Within r2SCAN ΔSCF on r2SCAN+rVV10 geometries, a surface Si atom (bonded to 4 Ni and Si, and to Cl and Hf of the adsorbate; 0.1 Å below the adsorbate-free surface's top heavy atom) beside intact adsorbed HfCl4 on clean NiSi(010) slab (Miller indices referred to the Pnma cell with b shortest) (areal coverage of 0.89 per square nanometer) (remark: its lab check passed, but had no case like this; the thin slab distorts; the surface is metastable, as it has a lower form) is found to have a Si 2p3/2 core-level binding energy relative to EF (calibrated against one experimental peak) of 100.23 eV, a ΔBE(Si 2p3/2) vs. the substrate peak of 0.66 eV, an initial-state component of the Si 2p3/2 binding energy shift with respect to the substrate line of 0.60 eV and a final-state contribution to the Si 2p3/2 core-level shift relative to the substrate peak of 0.06 eV.
A surface Si atom (bonded to 3 O, and to O of the adsorbate; 0.9 Å below the adsorbate-free surface's top heavy atom) beside reacted H2O (split into OH (on Si) and H (on O)) on dried amorphous SiO2 surface with strained, exposed Si and a free OH density of 1.4 nm⁻² (areal coverage of 0.69 per square nanometer) was studied in HSE06 ΔSCF on r2SCAN+rVV10 geometries (remark: its lab check passed, but had no case like this; one small patch, and a learned potential made the glass; the surface is metastable, as it has a lower form; other products may be lower), where its Si 2p3/2 binding energy (referenced to the vacuum level of the adsorbate-free surface, calibrated to one measured line) equals 109.06 eV and its ΔBE(Si 2p3/2) vs. the substrate peak equals 0.21 eV.
Within RPBE ΔSCF on r2SCAN+rVV10 geometries, a Si atom (in SiH3; bonded to 3 H, and to Si and Ti of the surface) of reacted Si2H6 (split into 2 × SiH3 (on Si and Ti)) on bare, unpassivated (001) surface of the C54 polymorph of TiSi2 (areal coverage of 0.64 per square nanometer) (remark: its lab check passed, but had no case like this; the thin slab distorts; the surface is metastable, as it has a lower form; other products may be lower) is found to have a Si 2p3/2 core-level binding energy relative to EF (calibrated against one experimental peak) of 100.06 eV and a ΔBE(Si 2p3/2) vs. the substrate peak of 0.98 eV.
Within HSE06 ΔSCF on r2SCAN+rVV10 geometries, a surface Si atom (bonded to 3 Si, and to C of the adsorbate; level with the adsorbate-free surface's top heavy atom) beside reacted CH2 (turned into CH3 (with H from the slab, on Si)) on Si(100)-(2×1), with one H on each dimer atom (coverage 0.85 per nm²) (remark: other products may be lower) is found to have a Si 2p3/2 binding energy (referenced to the vacuum level of the adsorbate-free surface, calibrated to one measured line) of 104.20 eV and a ΔBE(Si 2p3/2) vs. the substrate peak of 0.29 eV.
A surface Si atom (bonded to H, 3 Co and 3 Si; level with the adsorbate-free surface's top heavy atom) beside reacted SiHMe3 (split into C3H9Si (on Co) and H (on Co and Si)) on bare CoSi2(111) slab whose topmost trilayer is Si–Co–Si (areal coverage of 0.91 per square nanometer) was studied in PBEsol ΔSCF on r2SCAN+rVV10 geometries (remark: its lab check passed, but had no case like this; other products may be lower), where its Si 2p3/2 core-level binding energy relative to EF (calibrated against one experimental peak) equals 99.27 eV and its ΔBE(Si 2p3/2) vs. the substrate peak equals -0.31 eV.
A Si atom (in C2H8NSi; bonded to 2 H and N, and to O of the surface) of reacted SiH3(NMe2) (split into C2H8NSi (on Mo and O) and H (on Mo)) on Mo(110) surface with a 1/2 ML (2×1) oxygen overlayer in threefold sites (areal coverage of 0.89 per square nanometer) was studied in RPBE ΔSCF on r2SCAN+rVV10 geometries (remark: its lab check passed, but had no case like this; other products may be lower), where its Si 2p3/2 core-level binding energy relative to EF (calibrated against one experimental peak) equals 101.76 eV.
A Si atom (in H7NSi3; bonded to 2 H and N, and to 2 W of the surface; Si-N 1.82 Å, Si-surface W 2.53 to 2.65 Å) of reacted trisilylamine (split into H8NSi3 (on W) and H (on W)) on bare W(110) (coverage 0.88 per nm²) was studied in r2SCAN ΔSCF on r2SCAN+rVV10 geometries (remark: its lab check passed, but had no case like this; other products may be lower), where its Si 2p3/2 core-level binding energy relative to EF (calibrated against one experimental peak) equals 100.59 eV.
Within HSE06 ΔSCF on r2SCAN+rVV10 geometries, a surface Si atom (bonded to H and 2 Ge, and to F of the adsorbate; 0.1 Å above the adsorbate-free surface's top heavy atom) beside reacted XeF2 (split into Xe (with no bond to the surface), F (on Si) and F (on Ge)) on H-terminated Si0.5Ge0.5(100)-(2×1) (one H per dimer atom) (areal coverage of 0.82 per square nanometer) (remark: its lab check passed, but had no case like this; one random arrangement of the alloy; other products may be lower) is found to have a Si 2p3/2 binding energy (referenced to the vacuum level of the adsorbate-free surface, calibrated to one measured line) of 105.37 eV and a ΔBE(Si 2p3/2) vs. the substrate peak of 1.37 eV.